Simulation summary

We ran r²SCAN+rVV10 on the reaction HfCl4 → HfCl3* + Cl* at a full inhibitor layer of bis(dimethylamino)dimethylsilane (bound by SiMe2(NMe2)2 → SiC6H17N2* + ½ H2; 2.0 per nm²) on bare (110) face of molybdenum (1.54 nm² cell) (remark: the inhibitors move aside, over an unknown barrier) and found that its Bader charge of the reacting Mo atom at the transition state is 0.03 e, its Bader charge of the reacting Hf atom at the transition state is 1.80 e and its Bader charge of the reacting Cl atom at the transition state is -0.70 e.